With DD-RSH-CAM, we obtain for a phosphorus-for-arsenic substitution in cubic BAs an only thermodynamically stable charge state of 0.00 e.
Calculations on an oxygen-for-selenium substitution in 2H-MoSe₂ with r²SCAN+rVV10 with HSE06 band edges yield an only thermodynamically stable charge state of 0.00 e.
Calculations on a carbon-for-silicon substitution in ordered Ge₀.₂₅Si₀.₇₅ in No. 115 (at the 1c lattice site of an ordered alloy, surrounded by 4 silicon atoms averaging 2.36 Å from the site) with HSE (remark: this method missed its lab check) yield an only thermodynamically stable charge state of 0.00 e.
With DD-RSH-CAM, we obtain for an yttrium-for-gallium substitution in CuAu-ordered Ga₀.₅Al₀.₅As (atomically ordered alloy) an only thermodynamically stable charge state of 0.00 e.
Calculations on a vanadium-for-indium substitution in InAs with DD-RSH-CAM (remark: this method missed its lab check) yield an only thermodynamically stable charge state of 0.00 e.
Calculations on a boron-for-gallium substitution in GaAs with r²SCAN with HSE06 band edges yield an only thermodynamically stable charge state of 0.00 e.
Calculations on a gallium-for-aluminum substitution in AlSb with DD-RSH-CAM yield an only thermodynamically stable charge state of 0.00 e.
Calculations on a manganese-for-tin substitution in romarchite (SnO) with r²SCAN+rVV10 with HSE06 band edges (remark: this method missed its lab check) yield an only thermodynamically stable charge state of 0.00 e.
Calculations on a manganese-for-germanium substitution in rhombohedral GeTe with HSE (remark: this method missed its lab check) yield an only thermodynamically stable charge state of 0.00 e.
Calculations on a tin-for-silicon substitution in 3C-SiC in No. 216 with DD-RSH-CAM yield an only thermodynamically stable charge state of 0.00 e.
With HSE, we obtain for a boron-for-gallium substitution in ordered Ga₀.₁₂₅Al₀.₈₇₅N in No. 8 (atomically ordered alloy) an only thermodynamically stable charge state of 0.00 e.
Calculations on a lead-for-silicon substitution in zinc-blende Ge₀.₅Si₀.₅ with DD-RSH-CAM yield an only thermodynamically stable charge state of 0.00 e.